First-principles data

| Compound | Symmetry | Case | Functional | Remark | Result |
|---|---|---|---|---|---|
| Mo | Im-3m | N-P pair (interstitial N and P on Mo's site), 108-site supercell | PBEsol on rescaled r2SCAN geometries | not checked against measurements; the interaction reaches far, so further shells and periodic images may matter | binding energy (most stable structure identified, positive for attraction and negative for repulsion) 0.674 eV |
| CuAl2 | I4/mcm | Mn-Mn pair (Mn on Cu's site), θ phase structure, 96-site supercell, 4.84 Å apart, on lattice sites 4.79 Å apart, sharing 1 host neighbour, antiparallel moments | PBEsol on rescaled r2SCAN geometries | not checked against measurements; the functionals find different magnetic states | Eb (positive if bound) -0.044 eV |
| nickel monosilicide | Pnma, #62 | As on one Si site paired with F displaced from the center of a second, vacant Si site, MnP-type structure, 96-site supercell, pair separation 2.76 Å (ideal site separation 3.16 Å), 2 shared host neighbours, F coordinated by 3 Ni | PBEsol on rescaled r2SCAN geometries | not checked against measurements; may include binding to the vacancy beside F; the interaction reaches far, so further shells and periodic images may matter | Eb (positive if bound) 0.160 eV |
| elemental ruthenium | P63/mmc, #194 | pair of substitutional tungsten (replacing ruthenium) and interstitial hydrogen atoms, 96-site supercell, pair separation 2.00 Å, 4 common host neighbors, H coordinated by 5 Ru | DFT (r2SCAN) | not checked against measurements | Eb (positive if bound) -0.016 eV |
| cobalt metal | Fm-3m, #225 | Ti_Co–Ti_Co defect pair, supercell size: 108 sites | RPBE on rescaled r2SCAN geometries | the same calculation in r2SCAN missed its lab check on indium's pairs in Cu and Ag | binding energy (most stable structure identified, positive for attraction and negative for repulsion) 0.064 eV |
| elemental rhodium | Fm-3m, #225 | pair of substitutional aluminum (replacing rhodium) and interstitial hydrogen atoms, 108-site cell, d_pair = 4.25 Å, 1 host neighbor in common, CN(H–Rh) = 6 | PBEsol on rescaled r2SCAN geometries | not checked against measurements | Eb (positive if bound) 0.013 eV |